DFT results

| compound | symmetry | case | theory | WF [eV] |
|---|---|---|---|---|
| La5Pb2Sn2 | Cmce, no. 64 | (201) facet | r2SCAN+rVV10 | 3.47 |
| Cu2Ge2Th | I4/mmm, no. 139 | (116) facet | r2SCAN meta-GGA | 3.90 |
| Sb3SeY4 | Cmmm, no. 65 | (201) facet | r2SCAN meta-GGA | 3.45 |
| CTaV3 | Pnma, no. 62 | (100) facet | r2SCAN meta-GGA | 4.58 |
| C2GaV5 | Immm, no. 71 | (015) facet | r2SCAN meta-GGA | 3.82 |
| In3Ni2 | P-3m1, no. 164 | (02-21) facet, non-spin-polarized | r2SCAN meta-GGA | 4.28 |
| NdGa3 | P63/mmc | (10-10) surface | r2SCAN meta-GGA | 3.06 |
| B3BeTi2 | Pmm2, no. 25 | (110) facet | r2SCAN meta-GGA | 4.31 |
| hexagonal MnNiGa | P63/mmc | (10-12) surface | r2SCAN meta-GGA | 4.52 |
| Cr23C6-type B6Ni23 | - | (111) facet | r2SCAN meta-GGA | 4.93 |
| BaPd2SbSn | P2_1/m, no. 11 | (11-2) facet | r2SCAN meta-GGA | 3.71 |
| TaVW | P4/nmm, no. 129 | (102) facet | r2SCAN meta-GGA | 4.61 |